Simulation summary

At the DFT (LDA) level, tetragonal In2PAs (space group #115) (-2% equibiaxial strain in (100)) (remark: without LO-TO splitting) shows a highest phonon wavenumber at q = 0 (without LO–TO splitting) of 317 cm⁻¹.